compound, space group, case, functional, formation energy [eV]
CaPtZnAl2, "I4mm, tetragonal", "neutral v_{Pt}, 25-atom cell, from the pure elements", r²SCAN+D3(BJ)-ATM, 3.04
Mg2ScCu9, "C2/m, monoclinic", "neutral v_{Mg}, 36-atom cell, from the pure elements", PET-MAD-S 1.6 (machine-learned potential), 2.03
Hf2TaNb3N6, P3m1, "neutral Nb vacancy (site 1 of 3), 48-atom cell, from the pure elements", PBEsol, 2.94
MgCo6SbAs3, "P-6m2, hexagonal", "neutral Mg_{Co} (4-fold site), 33-atom cell, from the pure elements", PBEsol, 1.20